CeMgCl6 (C2/m) was studied in r2SCAN+rVV10, where its main component Vzz of the EFG tensor at Ce equals 8.70 ×10²¹ V/m², its quadrupole asymmetry parameter for cerium equals 0.78, its main component Vzz of the EFG tensor at Mg equals 0.62 ×10²¹ V/m², its quadrupole asymmetry parameter for magnesium equals 0.18, its magnitude of e²qQ/h at the Mg site equals 2.97 MHz and its highest nuclear quadrupole resonance frequency of magnesium equals 0.886 MHz.
Sr2CaPd3As4 (P-4m2) was studied in r2SCAN, where its main component Vzz of the EFG tensor at Sr equals 2.32 ×10²¹ V/m², its quadrupole asymmetry parameter for strontium equals 0.03, its magnitude of e²qQ/h at the Sr site equals 17.1 MHz, its highest nuclear quadrupole resonance frequency of strontium equals 2.85 MHz, its main component Vzz of the EFG tensor at Ca equals 0.18 ×10²¹ V/m² and its quadrupole asymmetry parameter for calcium equals 0.00.
Cs2RhOCl5 (#63) was studied in r2SCAN+rVV10, where its main component Vzz of the EFG tensor at Rh equals 2.88 ×10²¹ V/m², its quadrupole asymmetry parameter for rhodium equals 0.63, its main component Vzz of the EFG tensor at O equals 0.52 ×10²¹ V/m², its quadrupole asymmetry parameter for oxygen equals 0.14, its magnitude of e²qQ/h at the O site equals 0.323 MHz and its highest nuclear quadrupole resonance frequency of oxygen equals 0.096 MHz.
NaAgCeCl6 (P-31c) was studied in r2SCAN+rVV10, where its main component Vzz of the EFG tensor at Na equals 0.00 ×10²¹ V/m², its main component Vzz of the EFG tensor at Ag equals 0.81 ×10²¹ V/m², its quadrupole asymmetry parameter for silver equals 0.00, its main component Vzz of the EFG tensor at Ce equals -2.27 ×10²¹ V/m², its quadrupole asymmetry parameter for cerium equals 0.00 and its main component Vzz of the EFG tensor at Cl equals -4.99 ×10²¹ V/m².
NaGa(TeO3)2 (Pbca) was studied in r2SCAN, where its main component Vzz of the EFG tensor at Na equals 0.98 ×10²¹ V/m², its quadrupole asymmetry parameter for sodium equals 0.94, its magnitude of e²qQ/h at the Na site equals 2.47 MHz, its highest nuclear quadrupole resonance frequency of sodium equals 1.41 MHz, its main component Vzz of the EFG tensor at Ga equals -3.78 ×10²¹ V/m² and its quadrupole asymmetry parameter for gallium equals 0.59.
Within r2SCAN+U, Na3GaCr2O6 (#12) is found to have a main component Vzz of the EFG tensor at Ga of 2.25 ×10²¹ V/m², a quadrupole asymmetry parameter for gallium of 0.00, a magnitude of e²qQ/h at the Ga site of 9.30 MHz, a highest nuclear quadrupole resonance frequency of gallium of 4.65 MHz, a main component Vzz of the EFG tensor at Cr of 0.76 ×10²¹ V/m² and a quadrupole asymmetry parameter for chromium of 0.00.
Within r2SCAN+rVV10, BaAgS2 (#123) is found to have a main component Vzz of the EFG tensor at Ag of 7.43 ×10²¹ V/m², a quadrupole asymmetry parameter for silver of 0.00, a main component Vzz of the EFG tensor at Ba of -4.25 ×10²¹ V/m², a quadrupole asymmetry parameter for barium of 0.00, a magnitude of e²qQ/h at the Ba site of 24.3 MHz and a highest nuclear quadrupole resonance frequency of barium of 12.1 MHz.
LaVOS2 (C2/m) was studied in r2SCAN, where its main component Vzz of the EFG tensor at La equals 11.7 ×10²¹ V/m², its quadrupole asymmetry parameter for lanthanum equals 0.74, its magnitude of e²qQ/h at the La site equals 58.3 MHz, its highest nuclear quadrupole resonance frequency of lanthanum equals 11.8 MHz, its main component Vzz of the EFG tensor at O equals -2.13 ×10²¹ V/m² and its quadrupole asymmetry parameter for oxygen equals 0.54.
Within r2SCAN, SrMgRh (I4/mmm) is found to have a main component Vzz of the EFG tensor at Sr of 0.61 ×10²¹ V/m², a quadrupole asymmetry parameter for strontium of 0.00, a magnitude of e²qQ/h at the Sr site of 4.47 MHz, a highest nuclear quadrupole resonance frequency of strontium of 0.745 MHz, a main component Vzz of the EFG tensor at Mg of 2.34 ×10²¹ V/m² and a quadrupole asymmetry parameter for magnesium of 0.79.
Cd2Sn2Sb3As (#5) was studied in r2SCAN+rVV10, where its main component Vzz of the EFG tensor at Cd equals 2.07 ×10²¹ V/m², its quadrupole asymmetry parameter for cadmium equals 0.94, its main component Vzz of the EFG tensor at Sn equals -1.62 ×10²¹ V/m², its quadrupole asymmetry parameter for tin equals 0.82, its main component Vzz of the EFG tensor at As equals -14.6 ×10²¹ V/m² and its quadrupole asymmetry parameter for arsenic equals 0.72.
Pb8Y6OF32 (#148) was studied in r2SCAN, where its main component Vzz of the EFG tensor at Y equals 5.91 ×10²¹ V/m², its quadrupole asymmetry parameter for yttrium equals 0.03, its main component Vzz of the EFG tensor at O equals 1.07 ×10²¹ V/m², its quadrupole asymmetry parameter for oxygen equals 0.00, its magnitude of e²qQ/h at the O site equals 0.662 MHz and its highest nuclear quadrupole resonance frequency of oxygen equals 0.199 MHz.
Within r2SCAN+U, Ba3CoO4 (#15) is found to have a main component Vzz of the EFG tensor at Co of 6.26 ×10²¹ V/m², a quadrupole asymmetry parameter for cobalt of 0.19, a magnitude of e²qQ/h at the Co site of 63.5 MHz and a highest nuclear quadrupole resonance frequency of cobalt of 13.6 MHz.
CuAu2GeSe4 (#82) was studied in r2SCAN, where its main component Vzz of the EFG tensor at Cu equals -0.94 ×10²¹ V/m², its quadrupole asymmetry parameter for copper equals 0.00, its magnitude of e²qQ/h at the Cu site equals 4.98 MHz, its highest nuclear quadrupole resonance frequency of copper equals 2.49 MHz, its main component Vzz of the EFG tensor at Ge equals -0.27 ×10²¹ V/m² and its quadrupole asymmetry parameter for germanium equals 0.00.
Within r2SCAN, La2Ni3As (#69) is found to have a main component Vzz of the EFG tensor at As of -5.78 ×10²¹ V/m², a quadrupole asymmetry parameter for arsenic of 0.02, a magnitude of e²qQ/h at the As site of 43.5 MHz and a highest nuclear quadrupole resonance frequency of arsenic of 21.7 MHz.
HfZrSbP (#186) was studied in r2SCAN, where its main component Vzz of the EFG tensor at P equals 0.38 ×10²¹ V/m² and its quadrupole asymmetry parameter for phosphorus equals 0.00.
Within r2SCAN, RaMnH9 (#194) is found to have a main component Vzz of the EFG tensor at Ra of -7.12 ×10²¹ V/m², a quadrupole asymmetry parameter for radium of 0.00, a main component Vzz of the EFG tensor at Mn of 0.51 ×10²¹ V/m², a quadrupole asymmetry parameter for manganese of 0.00, a magnitude of e²qQ/h at the Mn site of 4.11 MHz and a highest nuclear quadrupole resonance frequency of manganese of 1.23 MHz.
Y2RuAuC (#123) was studied in r2SCAN, where its main component Vzz of the EFG tensor at Y equals -14.6 ×10²¹ V/m², its quadrupole asymmetry parameter for yttrium equals 0.44, its main component Vzz of the EFG tensor at Ru equals -32.9 ×10²¹ V/m², its quadrupole asymmetry parameter for ruthenium equals 0.00, its magnitude of e²qQ/h at the Ru site equals 366 MHz and its highest nuclear quadrupole resonance frequency of ruthenium equals 110 MHz.
MgNiRh (#74) was studied in r2SCAN, where its main component Vzz of the EFG tensor at Mg equals 0.56 ×10²¹ V/m², its quadrupole asymmetry parameter for magnesium equals 0.99, its magnitude of e²qQ/h at the Mg site equals 2.68 MHz, its highest nuclear quadrupole resonance frequency of magnesium equals 0.709 MHz, its main component Vzz of the EFG tensor at Ni equals -0.94 ×10²¹ V/m² and its quadrupole asymmetry parameter for nickel equals 0.32.
SrPd(SeO3)2 (#15) was studied in r2SCAN, where its main component Vzz of the EFG tensor at Sr equals 2.31 ×10²¹ V/m², its quadrupole asymmetry parameter for strontium equals 0.42, its magnitude of e²qQ/h at the Sr site equals 17.0 MHz, its highest nuclear quadrupole resonance frequency of strontium equals 2.80 MHz, its main component Vzz of the EFG tensor at Se equals -34.5 ×10²¹ V/m² and its quadrupole asymmetry parameter for selenium equals 0.15.
Within r2SCAN, SrPd3Sn (#74) is found to have a main component Vzz of the EFG tensor at Sr of -0.58 ×10²¹ V/m², a quadrupole asymmetry parameter for strontium of 0.32, a magnitude of e²qQ/h at the Sr site of 4.31 MHz, a highest nuclear quadrupole resonance frequency of strontium of 0.712 MHz, a main component Vzz of the EFG tensor at Sn of -20.2 ×10²¹ V/m² and a quadrupole asymmetry parameter for tin of 0.24.
Within r2SCAN, YSc2S3 (#71) is found to have a main component Vzz of the EFG tensor at Y of -2.71 ×10²¹ V/m², a quadrupole asymmetry parameter for yttrium of 0.22, a main component Vzz of the EFG tensor at Sc of 0.76 ×10²¹ V/m², a quadrupole asymmetry parameter for scandium of 0.08, a magnitude of e²qQ/h at the Sc site of 4.02 MHz and a highest nuclear quadrupole resonance frequency of scandium of 0.860 MHz.
Mg2Pt9Bi (#123) was studied in r2SCAN, where its main component Vzz of the EFG tensor at Mg equals -0.12 ×10²¹ V/m², its quadrupole asymmetry parameter for magnesium equals 0.00, its magnitude of e²qQ/h at the Mg site equals 0.567 MHz, its highest nuclear quadrupole resonance frequency of magnesium equals 0.170 MHz, its main component Vzz of the EFG tensor at Bi equals 19.9 ×10²¹ V/m² and its quadrupole asymmetry parameter for bismuth equals 0.00.
Within r2SCAN, Sc2Cr3Si4 (#92) is found to have a main component Vzz of the EFG tensor at Sc of -1.49 ×10²¹ V/m², a quadrupole asymmetry parameter for scandium of 0.98, a magnitude of e²qQ/h at the Sc site of 7.90 MHz and a highest nuclear quadrupole resonance frequency of scandium of 1.52 MHz.
Within r2SCAN+U, TaMoO5 (#15) is found to have a main component Vzz of the EFG tensor at Ta of 36.1 ×10²¹ V/m², a quadrupole asymmetry parameter for tantalum of 0.41, a magnitude of e²qQ/h at the Ta site of 2769 MHz, a highest nuclear quadrupole resonance frequency of tantalum of 583 MHz, a main component Vzz of the EFG tensor at Mo of 9.50 ×10²¹ V/m² and a quadrupole asymmetry parameter for molybdenum of 0.36.